DFT results

Co4Ni3Cu (space group P2/m) by SCAN+rVV10 (remark: doubtful: it includes the strain energy of another functional's geometry) → formation energy per atom 0.0 eV per atom
Ba<sub>3</sub>Ga<sub>2</sub>O<sub>6</sub> (space group I4/mmm, no. 139) by SevenNet-l3i5+D3(BJ) (machine-learned potential) → V/N 16 Å³/atom
Sb<sub>3</sub>Sc<sub>2</sub>Y (space group I4/mmm, no. 139) by PBEsol → formation energy per atom -1.0 eV per atom
In<sub>3</sub>KSb<sub>2</sub>Te<sub>2</sub> (space group P-4m2, no. 115) by PET-MAD-S 1.6 (machine-learned potential) → lowest optical-branch frequency at the BZ center (negative for an imaginary mode) 33.04 cm^-1
NiAs-type TeTi (space group P6<sub>3</sub>/mmc, no. 194) by RPA@PBEsol (remark: doubtful: it includes the strain energy of another functional's geometry) → formation energy per atom -0.7 eV per atom
NTi<sub>2</sub>Zn MAX phase, [0001]–[11-20] shear strain: +2.25% by vdW-DF → near-Fermi-level density of states (DOS, window half-width ≈ 0.2 eV) 0.592 states/eV per atom, strain energy per atom 1.911 meV/atom, shear stress component 1.918 GPa
Sc3PbO (space group Pm-3m) by SevenNet-l3i5 (machine-learned potential) → V/N 18 Å³/atom
Co<sub>2</sub>Nb (space group P6<sub>3</sub>/mmc, no. 194), biaxial ε<sub>∥</sub> = +1.6%, (0001) plane by PBEsol+SOC → near-Fermi-level density of states (DOS, window half-width ≈ 0.4 eV) 1.470 states/eV per atom, maximum site-projected spin moment 0.860 Bohr magnetons, maximum on-site orbital magnetic moment (absolute value) 0.058 Bohr magnetons
cubic perovskite BaNbO<sub>3</sub> (space group Pm-3m, no. 221), P = 2 GPa by SCAN → near-Fermi-level density of states (DOS, window half-width ≈ 0.2 eV) 0.251 states/eV per atom
C<sub>5</sub>H<sub>4</sub>N<sub>2</sub>O<sub>3</sub>Te<sub>2</sub> (space group P-1, no. 2) by rVV10 (remark: doubtful: the cell isn't fully relaxed) → electron band mass 1.93 m0
Al<sub>3</sub>CuIr<sub>3</sub> (space group R3m, no. 160) by vdW-DF-C09 → near-Fermi-level density of states (DOS, window half-width ≈ 0.2 eV) 0.633 states/eV per atom
Co2PtPd (space group Pmmm) by HSE06 → near-Fermi-level density of states (DOS, window half-width ≈ 0.2 eV) 0.452 states/eV per atom, DOS spin polarization near E<sub>F</sub> -49.02 %, maximum site-projected spin moment 2.358 Bohr magnetons
Pb<sub>2</sub>SSn<sub>2</sub>Te<sub>3</sub> (space group P4mm, no. 99) by r2SCAN (remark: doubtful) → optical constant k at λ = 589 nm 3.554
CoCr<sub>4</sub>Ta<sub>5</sub> (space group P4/mmm, no. 123) by PET-OMat-S (machine-learned potential) → V/N 15 Å³/atom
YCu4Al2 (space group I4/mmm) by r2SCAN → formation energy per atom -0.4 eV per atom
TaRuFeIn (space group F-43m) by N12 → c<sub>44</sub> 108.2 GPa, VRH Poisson's ratio 0.290, longitudinal sound velocity v<sub>l</sub> (polycrystalline) 5.390 km s⁻¹, transverse sound velocity v<sub>t</sub> of the polycrystalline aggregate 2.929 km s⁻¹, Debye temperature from elastic constants 395.9 K
CdPb<sub>4</sub>S<sub>5</sub> (space group I4/mmm, no. 139) by HSE06 → formation energy per atom -0.6 eV per atom
Ge9C (space group I-4) by HSE06 → theoretical lowest direct bandgap 1.175 eV
CrWN2 (space group Pmm2) by r2SCAN → longest center-to-vertex distance in the W coordination polyhedron 2.139 Å
NbAsO5 (space group P4/nmm) by PET-MAD-S 1.6 (machine-learned potential) → V/N 13 Å³/atom
CsI<sub>6</sub>RbSn (space group P4/nmm, no. 129) by AM05 (remark: doubtful: it includes the strain energy of another functional's geometry) → formation energy per atom -1.0 eV per atom
Rb2SnBr2I2 (space group I4/mmm) by r2SCAN → formation energy per atom -1.5 eV per atom
CuGaPd<sub>2</sub> (space group P4/mmm, no. 123) by mBEEF → formation energy per atom -0.5 eV per atom
Ge<sub>2</sub>MoSi<sub>4</sub>W<sub>2</sub> (space group Fmm2, no. 42), [001]–[100] shear strain: +3% by PBEsol → average nearest-neighbor distance 2.602 Å, d<sub>min</sub>(Si–first shell) 2.583 Å, longest center-to-vertex distance in the Si coordination polyhedron 2.688 Å
GaN<sub>2</sub>Sb (space group P3m1, no. 156), P = 3 GPa by HSE06 → theoretical lowest direct bandgap 0.901 eV
Y2Fe3CoGe4 (space group C222) by MACE-MPA-0 (machine-learned potential) → formation energy per atom -0.5 eV per atom
Ga2B3N3P2 (space group I-4m2) by PBEsol (remark: doubtful: it relaxed to a cell whose proportions differ from the given one's by over 8%) → theoretical band gap E<sub>g</sub> 0.0 eV
Ge<sub>2</sub>LiP<sub>3</sub> (space group Imm2, no. 44) by r2SCAN → V/N 20 Å³/atom
CoMn (space group P3m1, no. 156) by PBEsol → length of lattice vector a 2.443 Å, unit cell dimension c 7.883 Å, D<sub>calc</sub> 9.279 g/cm³, average nearest-neighbor distance 2.413 Å, d<sub>min</sub>(Mn–first shell) 2.397 Å, longest center-to-vertex distance in the Mn coordination polyhedron 2.443 Å
Mo<sub>2</sub>Ta<sub>2</sub>W<sub>3</sub> (space group R-3m, no. 166), biaxial ε<sub>∥</sub> = +1%, (0001) plane by HSE12s → near-Fermi-level density of states (DOS, window half-width ≈ 0.2 eV) 0.341 states/eV per atom, strain energy per atom 4.011 meV/atom, mean biaxial stress (tension positive) 3.880 GPa
Mn<sub>3</sub>NbTi<sub>2</sub> (space group P4/mmm, no. 123), -0.75% [001] uniaxial strain by PBEsol → near-Fermi-level density of states (DOS, window half-width ≈ 0.2 eV) 0.875 states/eV per atom, strain energy per atom 0.749 meV/atom, uniaxial stress (+ tensile, − compressive) -2.452 GPa
NbO<sub>4</sub>W (space group I4<sub>1</sub>md, no. 109) by HSE06 → theoretical band gap E<sub>g</sub> 0.0 eV